crystal & symmetry & case & theory & result \\
\hline
Ta4W & R-3m & - & HSE06 & DOS within ~0.2 eV of E$_{F}$ 0.844 states/eV per atom \\
RuCu3 & Pm-3m & - & SevenNet-0 (machine-learned potential) & volume 12.6 A^3/atom \\
Al5As3Sb2 & Imm2 & - & HSE06 & calculated band gap 1.39 eV \\
ScGaAlN$_{3}$ & I4mm & at 10 GPa & PBEsol & lowest optical phonon frequency at Γ (imaginary shown as negative) 159.5 cm-1; κ$_{l}$,avg (300 K) 11.04 W m-1 K-1; κ$_{L}$ (⊥ c, 300 K) 12.47 W m-1 K-1; lattice thermal conductivity in the c direction at 300 K 8.178 W m-1 K-1; directionally averaged lattice thermal conductivity at 300 K without isotope scattering 11.07 W m-1 K-1 \\